DFT results

At the DFT-PBEsol level, CdPO₃ (No. 146) (under uniaxial strain of +2.4% in the [0001] direction) shows a volume of 16.8 Å³ per atom.
According to rev-vdW-DF2, Tl₂SiF₆ (No. 225) has a volume of 17.2 Å³ per atom.
According to DFT-PBE, RuCo₂ (No. 12) has a net magnetic moment of 0.93 μB per atom.
According to DFT-PBEsol, W2Mo3 (R-3m) (at 2.5 GPa) has a change in volume of -0.900 %.